Simulation summary

formula & symmetry & functional & result \\
\hline
AlSiO₃ & P-31m & r2SCAN+rVV10 & shear modulus 97 GPa; Young's modulus 243 GPa \\
Al₂SiTe & P-3m1 & r2SCAN meta-GGA & volume 26.7 Å³ per atom \\